DFT results

compound	space group	case	method	change in the relaxation volume on pairing [Å³]	largest displacement of a host atom [Å]	Bader charge of Mo [e]	shortest Mo-Cu distance [Å]	displacement of Mo off the lattice site [Å]	Bader charge of Cl [e]
Cu	Fm-3m	Mo-Cl pair (Mo on Cu's site and Cl on Cu's site), 108-site supercell, 4.92 Å apart, on lattice sites 5.05 Å apart, sharing 1 host neighbour	r2SCAN	0.3	0.11	0.56	2.51	0.02	-0.60